Calculated properties

ZnSnF<sub>6</sub> [No. 148], Al<sub>Sn</sub> center; r²SCAN with HSE06 band edges (remark: further charges may be stable); unpaired electrons (charge 0) 1; unpaired electrons (charge -1) 0.00
ordered Cd<sub>0.5</sub>Zn<sub>0.5</sub>Te [No. 8], (30-1) facet, top layer CdTe (out of CdZnTe<sub>2</sub>), then CdZnTe<sub>2</sub>, from the bulk band edges; r²SCAN+rVV10; electron affinity 3.99 eV
Sr<sub>5</sub>As<sub>2</sub>OS [No. 123], (101) facet, top layer a half layer of Sr<sub>2</sub>O, then Sr, from the bulk band edges; r²SCAN+rVV10; electron affinity 0.94 eV
RhSbO4 [I41md], (101) surface, ending in Sb over O, from the bulk band edges; r2SCAN; electron affinity 3.85 eV
SnO [No. 64], (110) facet, top layer O, then Sn, pattern: 1 of 2 that end so; r²SCAN+rVV10; tensile surface stress averaged over directions -0.1 N/m
monoclinic ZrO2 [P21/c], La on Zr's site next to Sc on Zr's site; HSE06; binding energy (positive if they attract) (La_Zr(-1) + Sc_Zr(-1) → La_Zr–Sc_Zr(-2)) -0.10 eV
CuRuF<sub>6</sub> [No. 2], (010) facet, top layer F, then 2 F; r2SCAN; moment within spheres of topmost atoms (Cu) 0.70 μB; moment within spheres of topmost atoms (Ru) 1.15 μB
Te2SeO7 [Pmn21], (010) surface, ending in O over Se, 2 O and O, from the bulk band edges; HSE06; ionization energy 9.03 eV
AgAlTeSe [No. 24], (110) facet, top layer AgAlTe<sub>2</sub>, then Se and, on the other side, top layer Se, then AgAl; r²SCAN+rVV10; mean surface energy 0.47 J/m²; mean tensile surface stress averaged over directions 0.7 N/m
lautite (CuAsS), (100) facet, top layer CuS, then As; r2SCAN; tensile surface stress averaged over directions -0.5 N/m
Ag2ZnSnS4 [I-4], (001) surface, ending in half a plane of AgZn over 2 S, from the bulk band edges; HSE06; ionization energy 5.27 eV
Ce<sub>3</sub>Al<sub>2</sub>I<sub>2</sub> [No. 12], (001) facet, top layer I, then I and Ce; r²SCAN+rVV10; moment within spheres of topmost atoms (Ce) 1.15 μB
bulk 2H-WS<sub>2</sub> [No. 194], interstitial silicon (Si<sub>i</sub>) diffusion, 2+ charge state; r2SCAN (remark: r2SCAN's barrier changed by -0.11 eV from the smaller supercell to the larger, so it may not be converged in the cell's size); migration barrier (within the (0 0 1) plane) 1.30 eV
GeAs<sub>2</sub>Se<sub>4</sub> [No. 166], (10-14) facet, top layer Se, then As, from the bulk band edges; r²SCAN+rVV10; electron affinity 4.37 eV
Ca2Hf7O16 [R-3], (11-23) surface, ending in 5 O over 3 O, from the bulk band edges; HSE06; electron affinity 1.55 eV
Y<sub>4</sub>Zr<sub>3</sub>O<sub>12</sub> [No. 2], V<sub>Zr</sub> center, site 2i at 0.15 0.6 0.33, in the growth that favours it most; r²SCAN with HSE06 band edges; formation energy with Fermi level in mid gap 2.45 eV